{"compound": "amorphous SiO2 surface bearing 4.1 OH groups per nm²", "system": "reaction O-H* + Ru(C6H6)(chd) → O-Ru(C6H6)(chd·H)* (Ru(C6H6)(chd) = (benzene)(1,3-cyclohexadiene)ruthenium) at a full inhibitor layer of acetic acid (bound by AcOH + OH* → C2H3O2* + H2O; 3.4 per nm²), 1.45 nm² surface unit cell, gas-phase pressure of 10 Pa", "method": "transition-state theory on optB88-vdW//r²SCAN+rVV10", "remark": "not checked against measurements; a spectator ligand has slipped on or left its metal; one patch of a glass that a learned potential made; the product can fall back, so it assumes a further step that takes 1 s; the slab has a lower form; with estimated vibrations", "log10 of the site-normalised net rate (s⁻¹) at 150 °C, parallel reactions not considered": -19.7, "log10 of the site-normalised net rate (s⁻¹) at 250 °C, parallel reactions not considered": -18.7, "log10 of the site-normalised net rate (s⁻¹) at 350 °C, parallel reactions not considered": -18.1}